Simulation summary

α-cristobalite SiO2(101) surface with 4.9 single silanol groups per nm², band of the skeletal bend at C bonded to O and Ru (mixed with the skeletal bend at Ru bonded to seven C and O; antisymmetric Ru-C stretch of C bonded to O and Ru; the 2nd highest in wavenumber of 3 such; one mode per cell) at the reacting site after the step O-H* + RuCpEt(CO)2 → O-Ru(C5H5)(CO)2* + C2H6, computational cell 1.6 nm² in area / r2SCAN+rVV10 (remark: the product may have lower forms) / share of the named motion in the band 41 %